{"formula": "Zr2TiFe4As4", "sg": "Pm", "xc": "DFT (r2SCAN)", "average QTAIM atomic volume of Zr [Å^3]": 14.1, "average QTAIM atomic volume of Ti [Å^3]": 10.7, "average QTAIM atomic volume of Fe [Å^3]": 13.1, "average QTAIM atomic volume of As [Å^3]": 22.0}
{"formula": "cubic Ni4CrZr", "sg": "F-43m", "xc": "DFT (r2SCAN)", "average QTAIM atomic volume of Zr [Å^3]": 13.1, "average QTAIM atomic volume of Cr [Å^3]": 12.5, "average QTAIM atomic volume of Ni [Å^3]": 12.9}
{"formula": "monoclinic Ta2O5 (ditantalum pentoxide)", "sg": "C2/m", "xc": "DFT (r2SCAN)", "average QTAIM atomic volume of Ta [Å^3]": 10.9, "average QTAIM atomic volume of O [Å^3]": 19.0}
{"formula": "orthorhombic Pd2Ca4Ba", "sg": "Ima2", "xc": "DFT (r2SCAN)", "average QTAIM atomic volume of Ba [Å^3]": 39.4, "average QTAIM atomic volume of Ca [Å^3]": 25.0, "average QTAIM atomic volume of Pd [Å^3]": 50.9}
{"formula": "tetragonal CuBa2N2", "sg": "I4/mmm", "xc": "DFT (r2SCAN)", "average QTAIM atomic volume of Ba [Å^3]": 26.1, "average QTAIM atomic volume of Cu [Å^3]": 20.0, "average QTAIM atomic volume of N [Å^3]": 17.7}
{"formula": "trigonal Cu2RhSc3", "sg": "P-3m1", "xc": "DFT (r2SCAN)", "average QTAIM atomic volume of Sc [Å^3]": 11.1, "average QTAIM atomic volume of Rh [Å^3]": 26.4, "average QTAIM atomic volume of Cu [Å^3]": 20.7}
{"formula": "YVCo2Sb2", "sg": "Pmn21", "xc": "DFT (r2SCAN)", "average QTAIM atomic volume of Y [Å^3]": 15.1, "average QTAIM atomic volume of V [Å^3]": 11.6, "average QTAIM atomic volume of Co [Å^3]": 15.8, "average QTAIM atomic volume of Sb [Å^3]": 26.2}
{"formula": "trigonal NpAg2Rb3Br9", "sg": "P-3m1", "xc": "r2SCAN+U", "average QTAIM atomic volume of Rb [Å^3]": 32.8, "average QTAIM atomic volume of Ag [Å^3]": 19.5, "average QTAIM atomic volume of Np [Å^3]": 19.6, "average QTAIM atomic volume of Br [Å^3]": 40.6}
{"formula": "tetragonal ZnCo4Ge6", "sg": "I-42m", "xc": "DFT (r2SCAN)", "average QTAIM atomic volume of Co [Å^3]": 12.2, "average QTAIM atomic volume of Zn [Å^3]": 13.7, "average QTAIM atomic volume of Ge [Å^3]": 16.0}
{"formula": "orthorhombic GaCsGeSe3", "sg": "Cmcm", "xc": "r2SCAN+rVV10", "average QTAIM atomic volume of Cs [Å^3]": 37.5, "average QTAIM atomic volume of Ga [Å^3]": 14.2, "average QTAIM atomic volume of Ge [Å^3]": 17.6, "average QTAIM atomic volume of Se [Å^3]": 34.6}
{"formula": "monoclinic Zn2PtSc8", "sg": "C2/m", "xc": "DFT (r2SCAN)", "average QTAIM atomic volume of Sc [Å^3]": 15.1, "average QTAIM atomic volume of Pt [Å^3]": 41.8, "average QTAIM atomic volume of Zn [Å^3]": 35.3}
{"formula": "NbPdSi", "sg": "P21/m", "xc": "DFT (r2SCAN)", "average QTAIM atomic volume of Nb [Å^3]": 14.4, "average QTAIM atomic volume of Pd [Å^3]": 17.0, "average QTAIM atomic volume of Si [Å^3]": 14.0}
{"formula": "rhombohedral MoVSc2O6", "sg": "R3", "xc": "r2SCAN+U", "average QTAIM atomic volume of Sc [Å^3]": 8.5, "average QTAIM atomic volume of V [Å^3]": 8.1, "average QTAIM atomic volume of Mo [Å^3]": 12.4, "average QTAIM atomic volume of O [Å^3]": 12.7}
{"formula": "Sr2GeS8O28", "sg": "P21/c", "xc": "DFT (r2SCAN)", "average QTAIM atomic volume of Sr [Å^3]": 16.8, "average QTAIM atomic volume of Ge [Å^3]": 5.8, "average QTAIM atomic volume of S [Å^3]": 3.8, "average QTAIM atomic volume of O [Å^3]": 16.0}
{"formula": "orthorhombic In5Pd6Mg", "sg": "Cmmm", "xc": "DFT (r2SCAN)", "average QTAIM atomic volume of Mg [Å^3]": 5.7, "average QTAIM atomic volume of Pd [Å^3]": 19.6, "average QTAIM atomic volume of In [Å^3]": 16.5}
{"formula": "Sc4PdCu3", "sg": "P4/mmm", "xc": "DFT (r2SCAN)", "average QTAIM atomic volume of Sc [Å^3]": 11.4, "average QTAIM atomic volume of Pd [Å^3]": 24.9, "average QTAIM atomic volume of Cu [Å^3]": 22.3}
{"formula": "monoclinic PtSr8Si2O14", "sg": "C2", "xc": "DFT (r2SCAN)", "average QTAIM atomic volume of Sr [Å^3]": 16.6, "average QTAIM atomic volume of Pt [Å^3]": 12.2, "average QTAIM atomic volume of Si [Å^3]": 2.7, "average QTAIM atomic volume of O [Å^3]": 15.3}
{"formula": "monoclinic Sn4Pt3Ir", "sg": "P2/m", "xc": "DFT (r2SCAN)", "average QTAIM atomic volume of Ir [Å^3]": 21.9, "average QTAIM atomic volume of Pt [Å^3]": 22.2, "average QTAIM atomic volume of Sn [Å^3]": 18.1}
{"formula": "triclinic Al5Ag6", "sg": "P1", "xc": "DFT (r2SCAN)", "average QTAIM atomic volume of Ag [Å^3]": 19.5, "average QTAIM atomic volume of Al [Å^3]": 12.8}
{"formula": "La3In3Ga", "sg": "C2/m", "xc": "DFT (r2SCAN)", "average QTAIM atomic volume of La [Å^3]": 27.2, "average QTAIM atomic volume of In [Å^3]": 33.9, "average QTAIM atomic volume of Ga [Å^3]": 25.4}
{"formula": "rhombohedral Zn16RhLa2", "sg": "R3m", "xc": "DFT (r2SCAN)", "average QTAIM atomic volume of La [Å^3]": 22.2, "average QTAIM atomic volume of Rh [Å^3]": 18.7, "average QTAIM atomic volume of Zn [Å^3]": 15.3}
{"formula": "cubic ZnAuPdZr", "sg": "F-43m", "xc": "DFT (r2SCAN)", "average QTAIM atomic volume of Zr [Å^3]": 13.1, "average QTAIM atomic volume of Pd [Å^3]": 19.6, "average QTAIM atomic volume of Au [Å^3]": 22.3, "average QTAIM atomic volume of Zn [Å^3]": 13.3}
{"formula": "monoclinic HfPdSr2O6", "sg": "P2_1/c", "xc": "DFT (r2SCAN)", "average QTAIM atomic volume of Sr [Å^3]": 15.9, "average QTAIM atomic volume of Pd [Å^3]": 10.5, "average QTAIM atomic volume of Hf [Å^3]": 9.6, "average QTAIM atomic volume of O [Å^3]": 12.7}
{"formula": "orthorhombic Au5BaGe2", "sg": "Immm", "xc": "DFT (r2SCAN)", "average QTAIM atomic volume of Ba [Å^3]": 25.3, "average QTAIM atomic volume of Au [Å^3]": 22.6, "average QTAIM atomic volume of Ge [Å^3]": 16.5}
{"formula": "orthorhombic AlBa4Si3", "sg": "Pmm2", "xc": "DFT (r2SCAN)", "average QTAIM atomic volume of Ba [Å^3]": 31.9, "average QTAIM atomic volume of Al [Å^3]": 29.6, "average QTAIM atomic volume of Si [Å^3]": 36.2}
{"formula": "monoclinic In2La5", "sg": "C2/c", "xc": "DFT (r2SCAN)", "average QTAIM atomic volume of La [Å^3]": 31.3, "average QTAIM atomic volume of In [Å^3]": 39.1}
{"formula": "orthorhombic SnZn2K4Si", "sg": "Amm2", "xc": "DFT (r2SCAN)", "average QTAIM atomic volume of K [Å^3]": 25.3, "average QTAIM atomic volume of Zn [Å^3]": 31.3, "average QTAIM atomic volume of Sn [Å^3]": 55.4, "average QTAIM atomic volume of Si [Å^3]": 45.2}
{"formula": "tetragonal SnInCuSe4", "sg": "I-4", "xc": "r2SCAN+rVV10", "average QTAIM atomic volume of Cu [Å^3]": 15.4, "average QTAIM atomic volume of In [Å^3]": 20.8, "average QTAIM atomic volume of Sn [Å^3]": 21.4, "average QTAIM atomic volume of Se [Å^3]": 31.7}
{"formula": "monoclinic Sn3Ir2MgCa2", "sg": "Cm", "xc": "DFT (r2SCAN)", "average QTAIM atomic volume of Ca [Å^3]": 14.2, "average QTAIM atomic volume of Mg [Å^3]": 7.7, "average QTAIM atomic volume of Ir [Å^3]": 30.9, "average QTAIM atomic volume of Sn [Å^3]": 26.6}
{"formula": "monoclinic SnPuRbS3", "sg": "P2_1/m", "xc": "r2SCAN+rVV10", "average QTAIM atomic volume of Rb [Å^3]": 29.3, "average QTAIM atomic volume of Pu [Å^3]": 20.7, "average QTAIM atomic volume of Sn [Å^3]": 25.2, "average QTAIM atomic volume of S [Å^3]": 34.1}
{"formula": "monoclinic Ni6Fe3Ge", "sg": "P2_1/m", "xc": "DFT (r2SCAN)", "average QTAIM atomic volume of Fe [Å^3]": 10.7, "average QTAIM atomic volume of Ni [Å^3]": 11.3, "average QTAIM atomic volume of Ge [Å^3]": 12.7}
{"formula": "tetragonal PdFeHf4", "sg": "P4/mcc", "xc": "DFT (r2SCAN)", "average QTAIM atomic volume of Hf [Å^3]": 17.9, "average QTAIM atomic volume of Fe [Å^3]": 19.5, "average QTAIM atomic volume of Pd [Å^3]": 22.4}